Task: estimate the r²SCAN+rVV10 result for the 119Sn Mössbauer spectrum of CaMg2SnCl8 (space group P2/m).
Answer: isomer shift at Sn nuclei (CaSnO$_{3}$ or SnO$_{2}$ standard) 4.43 mm/s, quadrupole splitting ΔE$_{Q}$ of Sn -0.13 mm/s, zz component of the Sn electric-field-gradient tensor in its principal axis system 1.54 ×10²¹ V/m² and quadrupole asymmetry parameter for tin 0.15

Q: What does r²SCAN+rVV10 give for 119Sn Mössbauer spectroscopy of SnS (space group P6$_{3}$mc, #186)?
A: The isomer shift at Sn nuclei (CaSnO$_{3}$ or SnO$_{2}$ standard) is 3.28 mm/s, the quadrupole splitting ΔE$_{Q}$ of Sn is 0.98 mm/s, the zz component of the Sn electric-field-gradient tensor in its principal axis system is -11.8 ×10²¹ V/m² and the quadrupole asymmetry parameter for tin is 0.00.